Computed values

Calculations on a RuSeTe(100) slab in Pmn21, no. 31 (d_slab = 9.9 Å) with DFT (PBE) yield a surface energy of 1.06 J/m2.
Calculations on the point defect Vac_Cu (q = 0) (6-fold site) in AuBe5-type LuCu5 (periodic cell with 24 atoms) with r2SCAN+SOC yield a density of states within about 0.4 eV of the Fermi level of 0.456 states/eV per atom.